{"formula": "AgBSe2", "sg": "C2", "xc": "HSE06, on the structure from r²SCAN+rVV10", "HSE06 electronic dielectric constant": 7.55}